Computed values

formula	space group	case	theory	remark	result
Ca$_5$Pd$_2$ intermetallic	P$\bar{1}$, No. 2	tantalum incorporated on the calcium sublattice (4-fold site), 1 in 20	DFT-HSE06	-	density of states within about 0.4 eV of the Fermi level 0.587 states/eV per atom
NbWAlC	P-3m1	Ge substituting for Al, 1 in 8	DFT-r2SCAN	-	density of states within about 0.4 eV of the Fermi level 0.424 states/eV per atom
NbAsSe$_5$	-	tantalum incorporated on the niobium sublattice in a sheet, 1 in 4	DFT-PBEsol	-	density of states within about 0.4 eV of the Fermi level 0.330 states/eV per atom
chromium palladium nitride (Cr$_3$PdN)	Pm$\bar{3}$m, No. 221	oxygen incorporated on the nitrogen sublattice, 12.5% O	DFT-PBEsol	not the ground state; doubtful	density of states within about 0.4 eV of the Fermi level 1.274 states/eV per atom
orthorhombic platinum monosilicide	-	niobium incorporated on the silicon sublattice, 1 in 16	HSE12s	-	density of states within about 0.4 eV of the Fermi level 0.206 states/eV per atom
Au$_7$In$_2$Ga$_2$ intermetallic	C2/m, No. 12	-	DFT-HSE06	-	density of states within about 0.4 eV of the Fermi level 0.242 states/eV per atom
γ-molybdenum monocarbide	P$\bar{6}$m2, No. 187	zirconium incorporated on the molybdenum sublattice, 1 in 18	rMS-RPBEl	-	density of states within about 0.4 eV of the Fermi level 0.297 states/eV per atom
NiAl$_5$ intermetallic	I4/mcm, No. 140	neutral aluminum on the nickel site, 48-atom cell	DFT-HSE06	-	density of states within about 0.4 eV of the Fermi level 0.240 states/eV per atom
iridium silicide (Ir$_3$Si)	I4/mcm, No. 140	cobalt incorporated on the silicon sublattice, 1 in 8	DFT-HSE06	-	density of states within about 0.4 eV of the Fermi level 0.411 states/eV per atom; spin polarisation near the Fermi level 5.07 %; net spin moment of the cell 3.713 μB; largest spin moment on one atom 2.623 μB
hafnium niobium titanium oxide (HfNb$_2$TiO$_8$)	Pm, No. 6	nitrogen incorporated on the oxygen sublattice (site 4 of 8), 1 in 16	HISS	-	density of states within about 0.4 eV of the Fermi level 0.119 states/eV per atom
palladium silver telluride (Pd$_2$AgTe$_4$)	Fd$\bar{3}$m, No. 227	-	r²SCAN+SOC	-	density of states within about 0.4 eV of the Fermi level 0.569 states/eV per atom
Ti$_6$Sn$_2$Pt intermetallic	P$\bar{6}$2m, No. 189	-	DFT-r2SCAN	-	density of states within about 0.4 eV of the Fermi level 0.957 states/eV per atom